Calculated properties

CaSc5Zn6 in Immm by DFT (r2SCAN) -> absorptive part of the interband relative permittivity at 3 eV 11, absorptive part of the interband relative permittivity at 5 eV 5.8
TaCuGaAl in Pmmm by DFT (r2SCAN) -> Drude plasma energy ħΩ_p 5.11 eV, rms band velocity at the Fermi level 8.04 ×10⁵ m/s, ρλ 16.4 ×10⁻¹⁶ Ω m², min. plasma freq. 4.94 eV, Drude plasma energy (maximum over directions) 5.30 eV, ρ × λ (best axis) 15.6 ×10⁻¹⁶ Ω m²
Ta5Mo2 in P-1 by DFT (r2SCAN) -> Drude plasma energy ħΩ_p 6.33 eV, rms band velocity at the Fermi level 5.19 ×10⁵ m/s, ρλ 7.18 ×10⁻¹⁶ Ω m², min. plasma freq. 6.07 eV, Drude plasma energy (maximum over directions) 6.49 eV, ρ × λ (best axis) 6.68 ×10⁻¹⁶ Ω m²
TaPtS5 in Cmcm by r2SCAN+rVV10 -> Pt 5d projected DOS at the Fermi level (states/eV per Pt atom) 0.11, Ta 5d projected DOS at the Fermi level (states/eV per Ta atom) 0.020, S 3p projected DOS at the Fermi level (states/eV per S atom) 0.22
CsNaVCl6 in C2 by r2SCAN+U+rVV10 -> electron band mass 9.60 mₑ
K3CeHo2S6 in C2/m by r2SCAN+rVV10 -> atomic volume 26 Å3/atom
Sr3YIr8 in R3m by DFT (r2SCAN) -> nearest-neighbour spacing d(Ir–Ir) 2.67 Å, minimum strontium–iridium bond distance d_min 3.12 Å, minimum yttrium–iridium bond distance d_min 3.12 Å
Zr5O2N in C2/c by DFT (r2SCAN) -> ρ × λ (worst axis) 54.8 ×10⁻¹⁶ Ω m²
Ba8RhPdPt2 in Cmmm by DFT (r2SCAN) -> D(E_F) 0.43 per eV per atom
ZrIr2Zn in P4/mmm by DFT (r2SCAN) -> shear modulus 83.6 GPa, E 222 GPa, Poisson's coefficient ν 0.33, ρ 14.5 g/cm³, bulk modulus −V(∂P/∂V) 219 GPa, universal anisotropy index A^U 0.63
BaNi6P2 in P4/mmm by DFT (r2SCAN) -> computed bandgap 0.0 eV
Y5Rh2Bi in I4/mcm by DFT (r2SCAN) -> D(E_F) with spin-orbit interaction 0.80 per eV per atom